Calculated properties

| crystal | symmetry | method | density of electronic states g(E) within roughly 0.2 eV on either side of the Fermi level [states/eV per atom] |
|---|---|---|---|
| tetragonal Rh2CoAl3 | No. 123 | WC | 0.326 |